Formula, Space group, Method, Frequency of the lowest Γ-point optical mode (negative values denote imaginary frequencies) [cm⁻¹]
orthorhombic IrNi3, "Pmm2, No. 25", SevenNet-0 (machine-learned potential), 93.51